HSE06 run on orthorhombic scandium rhodium cobalt germanide (Sc3RhCo2Ge3) (space group Amm2, #38), (010) face, 16.6 Å thick film finished: density of states within about 0.2 eV of the Fermi energy = 0.359 states/eV per atom
LDA run on RuH (space group Fm-3m), (110) surface, 5.6 Å film finished: density of states within about 0.2 eV of the Fermi energy = 0.760 states/eV per atom
rVV10 run on rhombohedral Ti3Mo2 intermetallic (space group R-3m, #166) finished: density of states within about 0.2 eV of the Fermi energy = 1.297 states/eV per atom
r2SCAN run on tetragonal Ni3InAl2 intermetallic (space group P4/mmm, #123), (110) face, 8.3 Å thick film finished: density of states within about 0.2 eV of the Fermi energy = 0.462 states/eV per atom
MS-B86bl run on tetragonal Ta4WRu intermetallic (space group P4/mmm, #123), (110) face, 6.8 Å thick film finished: density of states within about 0.2 eV of the Fermi energy = 1.074 states/eV per atom
PBEsol run on Ta4W5 (space group I4/mmm) finished: density of states within about 0.2 eV of the Fermi energy = 0.575 states/eV per atom, modulus of rigidity (Hill average) = 99.39 GPa, VRH Young's modulus = 265.3 GPa, single-crystal elastic constant C11 = 417.2 GPa, single-crystal elastic constant C12 = 198.8 GPa, single-crystal elastic constant C13 = 184.2 GPa
HSEsol run on orthorhombic zirconium cobalt silicide (Zr3CoSi2) (space group Pnma, #62), (100) face, 10.5 Å thick film finished: density of states within about 0.2 eV of the Fermi energy = 0.440 states/eV per atom
HSE12s run on cubic CoFe intermetallic (space group Pm-3m, #221), (110) face, 4.0 Å thick film finished: density of states within about 0.2 eV of the Fermi energy = 0.191 states/eV per atom, spin polarization near E_F = 7.42 %, largest atomic spin magnetic moment = 3.390 Bohr magnetons
HSE12s run on YTe2 (space group P4/nmm), (100) surface, 19.7 Å film (remark: doubtful) finished: density of states within about 0.2 eV of the Fermi energy = 0.207 states/eV per atom
MS-PBEl run on WMo2Cr (space group P4/mmm), (110) surface, 6.5 Å film finished: density of states within about 0.2 eV of the Fermi energy = 0.950 states/eV per atom
r2SCAN run on tetragonal BaGa4 intermetallic (space group I4/mmm, #139), (100) face, 13.6 Å thick film (remark: doubtful) finished: density of states within about 0.2 eV of the Fermi energy = 0.424 states/eV per atom
TASK run on TiTaSn (space group I4/mmm) finished: density of states within about 0.2 eV of the Fermi energy = 0.493 states/eV per atom
PBEsol run on SrMgAg intermetallic, (100) surface slab, thickness: approx. 8 Å, indexing: ordered cell, substitution: Pt for outermost Ag (remark: doubtful) finished: density of states within about 0.2 eV of the Fermi energy = 0.631 states/eV per atom
PBEsol run on Hf2PtAu intermetallic, (001) surface slab, thickness: approx. 13 Å, indexing: ordered cell, substitution: Sc for outermost Hf finished: density of states within about 0.2 eV of the Fermi energy = 0.583 states/eV per atom
v2-sregTM run on Hf2Pt3Pd intermetallic, (110) surface slab, around 7 Å in thickness finished: density of states within about 0.2 eV of the Fermi energy = 0.465 states/eV per atom
PBEsol run on rhombohedral Co3Ga4 intermetallic (space group R-3m, #166), (0001) face, 12.8 Å thick film finished: density of states within about 0.2 eV of the Fermi energy = 0.664 states/eV per atom